Simulation summary

Within DFT-LDA, GaNb2Sb2Sn (#115) is found to have a formation energy of -0.33 eV per atom.

ordered Ba0.25Sr0.75O (#65) was studied in SCAN+rVV10, where its formation energy equals -3.01 eV per atom.